{"compound": "Ga₂₂O₅Se₂₃", "space_group": "Cm, No. 8", "method": "r2SCAN meta-GGA", "average volume per atom [Å³/atom]": 24.2}
{"compound": "Be₅NiTe₆", "space_group": "P4₂/mmc, No. 131", "method": "r2SCAN meta-GGA", "average volume per atom [Å³/atom]": 22.8}
{"compound": "VIrB", "space_group": "Pnma", "method": "DFT (PBEsol)", "average volume per atom [Å³/atom]": 11.1}
{"compound": "CaNd2B15H2", "space_group": "I4/mmm", "method": "r2SCAN meta-GGA", "average volume per atom [Å³/atom]": 10.0}
{"compound": "Sb8Se3S9", "space_group": "P-1", "method": "r2SCAN+rVV10", "average volume per atom [Å³/atom]": 25.4}
{"compound": "CaCuZnTa₂N₅", "space_group": "Cc, No. 9", "method": "HSE06 hybrid DFT", "average volume per atom [Å³/atom]": 13.8}
{"compound": "Tl₂HgS₂", "space_group": "P1̄, No. 2", "method": "r2SCAN meta-GGA", "average volume per atom [Å³/atom]": 29.5}
{"compound": "BeScAlO4", "space_group": "Pnma", "system": "no spin", "method": "r2SCAN+U", "average volume per atom [Å³/atom]": 9.4}